With PET-OMat-S (machine-learned potential), we obtain for Ag$_3$Sn$_2$Sb (P4/mmm, tetragonal) (remark: without LO-TO splitting) a top optical phonon of 97 cm⁻¹.
Calculations on LiCa$_5$Cd$_5$Sn (Imm2, orthorhombic) with HISS yield a density of states within about 0.4 eV of the Fermi level of 0.415 states/eV per atom.
With DD-PBE0, we obtain for B$_2$PAs (R3m, rhombohedral) (under biaxial strain of -1.2% in the (10-10) plane) a theoretical band gap of 1.50 eV.
With PET-OMat-S (machine-learned potential), we obtain for Zr$_3$S$_2$Se$_2$Te$_2$ (P3m1, trigonal) (P3m1 ordered phase, 26% dissimilar pairs) (remark: doubtful: it includes the strain energy of another functional's geometry) an energy of formation of -1.11 eV per atom.